DFT results

Compound	Space group	Case	Functional	Volume [A^3/atom]
Li2ScF5	Immm	at 6 GPa	MACE-MPA-0 (machine-learned potential)	12.3